Calculated properties

DFT (r2SCAN) run on orthorhombic CaSnO3 (010) (Pnma, orthorhombic) finished: surface energy = 1.39 J/m²